Computed values

Formula & Space group & System & Theory & ab-plane ρ × λ [10⁻¹⁶ Ω m²] & ρ$_{0λ}$ along c [10⁻¹⁶ Ω m²] \\
\hline
ordered RuGa$_{0.5}$Al$_{0.5}$ & P4/mmm & fixed Co$_2$GaAl cell & DFT (PBEsol) & 5.374 & 5.402 \\